First-principles data

tetragonal WO3 in P4/ncc, +1.5% uniaxial strain along [001]
functional: PBEsol
remark: doubtful
m_h* (harmonic average over directions): 1.786 mₑ

CrKSe2 in R-3m
functional: r2SCAN
V/N: 23 Å³ per atom